Calculated properties

With TASK, we obtain for a nanosheet of ScSCl in Pmmn, No. 59 (2 layers) an ionization energy of 7.2 eV.
Calculations on the (010) K3LaF6 surface in C2/m, No. 12 (13.3 Å film) with r²SCAN yield an ionization energy of 7.6 eV.
Calculations on the neutral bismuth vacancy (V_Bi) (next to 3 I, 2 S and 1 Te) in a sheet of Bi2STeI2 (36-atom cell) with AM05 (remark: doubtful) yield an ionization energy of 5.4 eV.
With GGA-PBEsol, we obtain for the neutral oxygen vacancy (V_O) in a sheet of LaOAt (24-atom cell) an ionization energy of 3.7 eV.
With DFT-LDA, we obtain for the (100) CaTl2Br4 surface in C2/m, No. 12 (12.2 Å film) an ionization energy of 6.5 eV.
With r2SCAN+D3(BJ), we obtain for a sheet of Li2PdBr6 in P-31m (3 layers) an ionization energy of 7.3 eV.
With r²SCAN, we obtain for the (010) surface of InAuZrTe3 in P21/m (8.1 Å film) an ionization energy of 5.1 eV.
Calculations on the (001) PbBiO2F surface in P2_1/m, No. 11 (14.4 Å film) with r²SCAN yield an ionization energy of 4.9 eV.
Calculations on a sheet of In2Te5 in C2/m (4 layers) with rVV10 yield an ionization energy of 5.1 eV.
Calculations on the (001) orthorhombic CaZrO3 surface (11.1 Å film) with vdW-DF2 yield an ionization energy of 6.1 eV.
With WC, we obtain for the (100) Cu2ZnO3 surface in Pmmn, No. 59 (3.9 Å film) an ionization energy of 5.6 eV.
Calculations on the (11-20) surface of Ba2SnTe3 in P-3m1 (9.5 Å film) with HISS+SOC yield an ionization energy of 4.3 eV.
Calculations on the (001) CsHg2GaTe4 surface in I222, No. 23 (4.7 Å film) with HSE yield an ionization energy of 5.7 eV.
With vdW-DF3-opt2, we obtain for the (100) SrTiN2 surface in P4/nmm, No. 129 (13.5 Å film) an ionization energy of 3.7 eV.
With r²SCAN, we obtain for the (110) chalcopyrite LiAlTe2 surface (6.7 Å film) an ionization energy of 5.8 eV.
Calculations on the (100) BaCa4Te5 surface in C2/m, No. 12 (13.1 Å film) with GGA-PBEsol yield an ionization energy of 4.9 eV.
Calculations on the (11-20) LaYCu2O4 surface in P-3m1, No. 164 (9.2 Å film) with HISS+SOC yield an ionization energy of 5.0 eV.
With HSE, we obtain for the (10-10) In2Ga4As3Sb3 surface in P31m, No. 157 (19.1 Å film) an ionization energy of 4.9 eV.
Calculations on the (110) Cu2HgGeS2Se2 surface in Fmm2, No. 42 (8.4 Å film) with HSE12 yield an ionization energy of 6.1 eV.
With r²SCAN, we obtain for the (010) surface of La6PAs5 in C2/m (12.9 Å film) an ionization energy of 3.5 eV.
Calculations on the (10-11) hexagonal diamond Si surface in P6_3/mmc, No. 194 (10.3 Å film, hydrogen-capped) with HSE12s yield an ionization energy of 5.0 eV.
With EV93, we obtain for the (10-11) hexagonal GeO2 surface (3.4 Å film) an ionization energy of 6.1 eV.
Calculations on the (010) surface of Sr2Zn3O5 in Immm (8.4 Å film) with vdW-DF3-opt1 yield an ionization energy of 4.7 eV.
Calculations on the (010) surface of Sr2ScNbO6 in P21/c (8.5 Å film) with r²SCAN yield an ionization energy of 6.1 eV.
With r²SCAN, we obtain for the (010) PbCuF4 surface in C2/m, No. 12 (8.6 Å film) an ionization energy of 7.8 eV.
With TASK, we obtain for the (010) CsHgBrI2 surface in P2_1/m, No. 11 (10.1 Å film) an ionization energy of 6.3 eV.
With mTASK, we obtain for a nanosheet of Mo3S2SeTe3 in Cm, No. 8 (2 layers) (remark: doubtful) an ionization energy of 5.3 eV.
Calculations on the (100) Sr2Sb surface in I4/mmm, No. 139 (4.9 Å film) with GGA-PBEsol yield an ionization energy of 2.3 eV.
Calculations on the (100) Ga2BN2P surface in Imm2, No. 44 (9.6 Å film) with HISS yield an ionization energy of 6.2 eV.
Calculations on the (100) Cs2PdHgCl6 surface in I4/mmm, No. 139 (11.1 Å film) with r²SCAN yield an ionization energy of 6.2 eV.
Calculations on the (100) CdHg4S2Se3 surface in Imm2, No. 44 (4.3 Å film) with DFT-LDA yield an ionization energy of 5.6 eV.
Calculations on a (100) surface slab of Mg2TaN3 (about 10 Å thick ({11-20} on the underlying hexagonal axes)) with vdW-DF yield an ionization energy of 4.6 eV.